Computed values

| formula | symmetry | case | method | remark | result |
|---|---|---|---|---|---|
| orthorhombic Cs-Au-Ag compound Cs4Au3Ag | Pmm2, no. 25 | copper replacing silver (Cu_Ag), 1 of 4 replaced | r2SCAN meta-GGA | - | lattice constant a 4.957 angstrom; b-axis length 5.136 angstrom; c 12.82 angstrom; mean distance between the dopant and its 2 nearest neighbours 2.577 angstrom; ΔV/V (per-atom volumes) -0.554 % |
| monoclinic potassium lanthanum tantalum oxide KLa2TaO6 | C2/m, no. 12 | neutral potassium monovacancy (V_K), 40-site supercell | r2SCAN+D3(BJ) | - | net spin magnetic moment per cell 0.998 μB; max. atomic spin moment ms 0.123 μB |
| orthorhombic AlAsO4 | Cmmm, no. 65 | (100) slab, film 9.0 angstroms in thickness | MACE-MPA-0 (machine-learned potential) | - | surface formation energy 1.8 J/m² |
| triclinic ZrSn3S7Se | P1, no. 1 | neutral sulfur monovacancy (V_S) (site 1 of 7), supercell size: 24 atoms, reference: pure elements | r2SCAN+D3(BJ) | doubtful: it includes the strain energy of another functional's geometry | energy of formation 1.9 eV |
| MgFe2Pd9 | P4/mmm | - | r2SCAN meta-GGA | - | lattice constant a 3.882 angstrom; c 11.66 angstrom |
| rhombohedral sodium lithium scandium chloride Na2LiScCl6 | R3, no. 146 | cadmium replacing sodium (Cd_Na) (site 2 of 2), 1 of 6 replaced | r2SCAN50 | - | calculated width of the largest electronic gap close to EF 4.170 eV; calculated energy gap between occupied and unoccupied states 3.599 eV; net spin magnetic moment per cell 1 μB; max. atomic spin moment ms 0.413 μB |
| rhombohedral Fe-Co-Ni compound Fe2Co3Ni2 | R3m, no. 160 | - | PET-OMat-S (machine-learned potential) | - | elastic tensor component C44 48.92 GPa; νH 0.326; polycrystalline P-wave velocity 5.316 km s⁻¹; speed of sound (shear waves, polycrystal) 2.700 km s⁻¹; ΘD (elastic) 404.4 K |
| CeSi | Pnma | (010) surface, 3.8 Å film | HSE06 hybrid DFT | - | max. atomic spin moment ms 1.000 μB |